At the PBEsol level, Sr2HfZrN4 [C2/m] (uniaxial strain ε = +4.5% along [100]) shows a volume of 14.5 Å³/atom.

According to PBE, InFeO3 [R32] (uniaxial strain ε = +3% along [0001]) has a net magnetic moment of 0.00 μB/atom.

At the PBE level, GeSi3O8 [Cmmm] shows a hole mass (harmonic mean over directions) of 1.299 m_e.

At the MACE-MPA-0 (machine-learned potential) level, Zr2HfCN2 [I4/mmm] shows a volume of 12.3 Å³/atom.